First-principles data

Sr23Hf4SnO32 [Cmmm] | DFT-r2SCAN | shear elastic modulus 58 GPa | elastic modulus (E) 144 GPa